Relaxed structures from a DFT study of these cases:
- rock-salt CaO with 4 Zn for Ca in 16 formula units; one quasi-random cell, stress-free
- wurtzite CaO with 4 Zn for Ca in 16 formula units; one quasi-random cell, stress-free
- wurtzite ZnO; stress-free

They can include metastable forms, forms that only their symmetry keeps from distorting, and reference structures, such as a clean host or a free molecule. Many lattices were held, and may come from another functional. Learned potentials proposed many of the starting structures, and made any amorphous part.

A crystal, started in the rock salt structure (Ca3ZnO4), loosely relaxed in PBEsol with the lattice free:
{"group": "Cm", "cell": {"a": 9.389, "b": 13.107, "c": 8.052, "beta": 125.66}, "sites": [["Ca", "2a", 0.0065, 0, 0.2547], ["Ca", "2a", 0.4978, 0, 0.2519], ["Ca", "4b", 0.0027, 0.2489, 0.2551], ["Ca", "4b", 0.1189, 0.3782, 0.9862], ["Ca", "4b", 0.1247, 0.1227, 0.9989], ["Ca", "4b", 0.2492, 0.2491, 0.7481], ["Ca", "4b", 0.3756, 0.3759, 0.5039], ["O", "2a", 0.2481, 0.5, 0.2477], ["O", "2a", 0.2581, 0, 0.2651], ["O", "2a", 0.4747, 0.5, 0.75], ["O", "2a", 0.4829, 0, 0.7212], ["O", "4b", 0.1184, 0.3782, 0.5075], ["O", "4b", 0.1321, 0.1189, 0.5124], ["O", "4b", 0.253, 0.246, 0.2572], ["O", "4b", 0.372, 0.3767, 0.9976], ["O", "4b", 0.3724, 0.1217, 0.9939], ["O", "4b", 0.4967, 0.2475, 0.7438], ["Zn", "2a", 0.2536, 0.5, 0.745], ["Zn", "2a", 0.2628, 0, 0.7291], ["Zn", "4b", 0.3846, 0.1211, 0.4984]]}

A crystal, started in the rock salt structure (12 Ca, 16 O and 4 Zn atoms), relaxed in PBEsol with the lattice free:
32
Lattice="4.6021 4.691 4.6906 4.6015 4.6853 -4.6843 -4.5951 4.6784 -4.6848" pbc="T T T"
O 0.017 7.043 -4.727
Ca 2.343 7.006 -4.729
O 2.413 9.366 -4.733
Ca 2.338 11.737 -4.724
O 4.718 9.377 -2.485
Ca 0.048 2.372 -2.366
Ca -2.229 4.658 -2.371
O 0.198 4.691 -2.356
O 4.436 4.689 -2.364
O -2.274 6.93 -2.393
O 2.324 6.963 -2.357
Ca 4.628 7.052 -2.389
Ca 2.339 9.333 -2.377
O 2.329 11.633 -2.373
Ca 4.612 11.713 -2.398
Ca 0.027 7.016 -2.344
Zn 2.277 4.899 -2.131
O 6.917 9.375 -0.299
O 0.019 2.329 -0.037
Ca 2.282 2.437 -0.03
Ca 4.526 4.735 -0.02
O 2.184 4.822 -0.027
O 0.099 6.973 -0.029
O 4.554 7.045 -0.035
O 2.325 9.269 -0.027
Ca 4.663 9.373 -0.045
Zn 0.065 4.809 0.064
Zn 2.311 7.065 0.055
O 2.328 6.995 2.223
O 4.545 4.688 2.282
Zn 2.316 4.836 2.341
Ca 4.583 4.677 4.651

A crystal, started in the rock salt structure (12 Ca, 16 O and 4 Zn atoms), relaxed in r2SCAN+rVV10 with the lattice free:
32
Lattice="4.6461 4.6379 4.6917 4.6459 4.6388 -4.6924 -4.6411 4.634 -4.6925" pbc="T T T"
Ca 2.357 6.935 -4.738
O 0.018 6.969 -4.734
O 2.417 9.286 -4.734
O 4.735 9.28 -2.484
O 2.346 2.427 -2.38
Ca -2.267 4.626 -2.384
O 4.599 4.645 -2.38
Ca 4.651 6.966 -2.38
Ca 2.366 9.25 -2.382
Zn 6.943 9.314 -2.352
Ca 4.682 11.592 -2.417
O 0.135 4.643 -2.344
O 2.347 6.839 -2.343
Ca 0.045 6.943 -2.344
Zn 2.259 4.709 -2.167
O 6.989 9.287 -0.278
O 0.015 2.394 -0.038
Ca 2.312 2.414 -0.026
Zn 0.057 4.675 0.032
Ca 4.58 4.678 -0.028
O 2.22 4.768 -0.043
O 0.1 6.886 -0.034
Zn 2.299 6.916 0.031
O 4.608 6.971 -0.038
Ca 7.008 6.995 -0.04
O 2.345 9.218 -0.044
Ca -0.002 9.264 -0.04
Ca 4.696 9.271 -0.045
O 2.349 6.892 2.205
O 2.347 2.363 2.294
O 4.651 4.644 2.294
Ca 4.661 6.978 2.308

A crystal, started in the rock salt structure (Ca3ZnO4), relaxed in LDA with the lattice free:
{"group": "Cm", "cell": {"a": 9.261, "b": 12.95, "c": 7.949, "beta": 125.61}, "sites": [["Ca", "2a", 0.0019, 0, 0.2562], ["Ca", "2a", 0.4932, 0, 0.2543], ["Ca", "4b", 0.1145, 0.3782, 0.9878], ["Ca", "4b", 0.1196, 0.1226, 0.0001], ["Ca", "4b", 0.2445, 0.2494, 0.7494], ["Ca", "4b", 0.3713, 0.3759, 0.5053], ["Ca", "4b", 0.498, 0.2508, 0.2566], ["O", "2a", 0.2438, 0.5, 0.2495], ["O", "2a", 0.2532, 0, 0.2666], ["O", "2a", 0.4699, 0.5, 0.751], ["O", "2a", 0.4795, 0, 0.7228], ["O", "4b", 0.1137, 0.3784, 0.5092], ["O", "4b", 0.1297, 0.119, 0.5141], ["O", "4b", 0.248, 0.2463, 0.258], ["O", "4b", 0.3668, 0.1207, 0.9936], ["O", "4b", 0.3675, 0.3766, 0.9992], ["O", "4b", 0.4918, 0.2473, 0.7446], ["Zn", "2a", 0.2464, 0.5, 0.7448], ["Zn", "2a", 0.2597, 0, 0.7357], ["Zn", "4b", 0.3775, 0.1214, 0.5001]]}

A crystal, started in the wurtzite structure (12 Ca, 16 O and 4 Zn atoms), loosely relaxed in PBEsol with the lattice free:
32
Lattice="7.6181 -0.0161 0.0038 -0.0109 6.5308 4.8008 0.0166 -6.5008 4.768" pbc="T T T"
Ca 3.78 -2.143 2.103
Ca 7.588 -2.052 2.136
O 1.896 -1.026 2.114
O 5.659 -0.812 2.128
Ca 1.985 1.158 2.101
O 4.017 2.34 2.103
O 7.522 2.129 2.154
Zn 5.761 1.183 2.378
O 5.566 -5.233 4.372
O 3.8 -2.375 4.368
Ca 3.809 2.287 4.436
Ca 7.594 -4.358 4.547
Ca 1.962 -1.142 4.547
O 1.95 1.089 4.453
O 5.746 1.15 4.498
O 3.617 4.543 4.492
O 0.086 4.6 4.545
O 2.087 -5.45 4.556
O 7.575 -2.137 4.551
Ca 5.612 -1.102 4.57
Ca 0.08 2.239 4.566
Ca 5.586 5.631 4.576
Zn 1.899 5.518 4.714
Zn 3.933 -4.265 4.773
O 3.81 2.247 6.64
O 2.072 -1.201 6.826
O 5.551 -1.109 6.945
Ca 5.651 1.178 6.892
O 0.057 2.219 6.93
Ca 7.616 -2.111 6.97
Ca 2.043 1.067 7.021
Zn 3.804 -2.074 7.101

A crystal, started in the wurtzite structure (12 Ca, 16 O and 4 Zn atoms), loosely relaxed in PBEsol with the lattice free:
32
Lattice="7.6057 -0.0088 -0.0017 -0.0085 6.5399 4.7993 0.0064 -6.5129 4.7616" pbc="T T T"
Zn 5.699 1.133 2.142
Ca 2.036 1.034 2.244
Ca 3.773 -2.162 2.33
Ca 0.044 -2.095 2.26
O 5.687 -0.885 2.3
O 7.525 2.009 2.295
O 4.018 2.205 2.365
O 1.919 -1.093 2.546
Zn 3.831 -4.431 4.522
Zn 1.986 5.342 4.484
O 2.094 -5.592 4.668
O 5.578 -5.36 4.695
Ca 0.027 -4.425 4.685
O 3.834 -2.454 4.743
Ca 5.672 -1.098 4.68
O 1.975 1.042 4.741
Ca 0.049 2.131 4.7
Ca 3.851 2.224 4.661
O 0.126 4.497 4.684
Ca 5.575 5.473 4.711
O 7.584 -2.218 4.756
Ca 1.955 -1.197 4.774
O 5.734 1.093 4.883
O 3.644 4.427 4.873
Zn 3.894 -2.331 6.866
Ca 7.58 -2.251 7.104
O 2.112 -1.329 7.127
O 5.551 -1.225 7.112
Ca 1.997 0.989 7.123
Ca 5.687 1.065 7.116
O 0.062 2.159 7.134
O 3.815 2.179 7.138

A crystal, started in the wurtzite structure (12 Ca, 16 O and 4 Zn atoms), relaxed in PBEsol with the lattice free:
32
Lattice="7.6222 -0.0193 -0.0013 -0.0173 6.5365 4.7783 0.0157 -6.525 4.7622" pbc="T T T"
Ca 0.006 -2.075 2.338
Ca 1.973 1.042 2.327
O 3.999 2.235 2.328
Ca 3.754 -2.167 2.376
O 5.67 -0.878 2.375
O 7.518 2.053 2.376
O 1.894 -1.091 2.582
Zn 5.745 1.121 2.588
O 5.566 -5.323 4.604
Zn 1.944 5.422 4.563
O 1.94 1.063 4.745
O 5.727 1.113 4.726
Ca 3.796 2.279 4.666
O 0.094 4.556 4.739
O 2.089 -5.543 4.76
Ca 7.591 -4.437 4.762
O 3.8 -2.437 4.799
O 7.57 -2.213 4.815
Ca 1.93 -1.176 4.828
Ca 5.644 -1.134 4.759
Ca 0.061 2.199 4.778
O 3.624 4.494 4.834
Ca 5.56 5.561 4.773
Zn 3.89 -4.412 4.943
O 3.807 2.222 6.921
Zn 3.852 -2.236 7.003
O 5.543 -1.181 7.139
Ca 5.64 1.117 7.102
O 0.034 2.179 7.145
Ca 7.576 -2.213 7.17
O 2.077 -1.266 7.175
Ca 2.02 1.058 7.197

A crystal, started in the wurtzite structure (12 Ca, 16 O and 4 Zn atoms), loosely relaxed in r2SCAN+rVV10 with the lattice free:
32
Lattice="7.6527 -0.0205 -0.0014 -0.0185 6.5439 4.7733 0.0168 -6.5337 4.7592" pbc="T T T"
Ca 7.651 -2.096 2.34
Ca 1.986 1.055 2.328
O 4.017 2.241 2.326
Ca 3.77 -2.168 2.374
O 5.687 -0.875 2.372
O 7.547 2.053 2.373
O 1.901 -1.091 2.55
Zn 5.761 1.132 2.56
O 5.593 -5.328 4.628
Zn 1.949 5.427 4.576
O 1.952 1.063 4.742
O 5.753 1.116 4.717
Ca 3.819 2.275 4.668
O 0.093 4.568 4.736
O 2.11 -5.553 4.756
Ca 7.634 -4.45 4.759
O 3.811 -2.44 4.796
O 7.599 -2.215 4.803
Ca 1.938 -1.182 4.817
Ca 5.66 -1.135 4.753
Ca 0.062 2.203 4.771
O 3.635 4.492 4.811
Ca 5.583 5.561 4.769
Zn 3.904 -4.417 4.926
O 3.829 2.219 6.942
Zn 3.858 -2.243 7.014
O 5.556 -1.188 7.135
Ca 5.669 1.113 7.104
O 0.037 2.175 7.141
Ca 7.603 -2.214 7.161
O 2.081 -1.275 7.172
Ca 2.028 1.05 7.187

A crystal, started in the wurtzite structure (12 Ca, 16 O and 4 Zn atoms), loosely relaxed in LDA with the lattice free:
32
Lattice="7.5423 -0.0237 -0.0014 -0.0212 6.4567 4.7054 0.0195 -6.4431 4.6866" pbc="T T T"
Ca 3.719 -2.137 2.339
Ca 7.542 -2.072 2.306
O 5.61 -0.866 2.338
Ca 1.955 1.044 2.294
O 7.439 2.025 2.34
O 3.96 2.207 2.287
O 1.875 -1.072 2.521
Zn 5.678 1.112 2.53
O 5.511 -5.259 4.55
Zn 1.915 5.36 4.514
Ca 3.76 2.248 4.594
O 2.074 -5.475 4.683
Ca 7.521 -4.392 4.688
O 3.758 -2.409 4.72
O 7.493 -2.189 4.731
Ca 5.582 -1.123 4.684
O 1.92 1.05 4.673
O 5.666 1.099 4.654
Ca 0.058 2.178 4.702
O 3.582 4.436 4.748
O 0.09 4.506 4.671
Ca 5.506 5.483 4.701
Zn 3.84 -4.364 4.843
Ca 1.914 -1.165 4.751
O 3.767 2.189 6.832
Zn 3.809 -2.211 6.906
O 5.485 -1.173 7.029
Ca 5.584 1.096 6.995
O 0.034 2.151 7.036
Ca 7.501 -2.185 7.057
O 2.057 -1.255 7.068
Ca 1.993 1.036 7.081
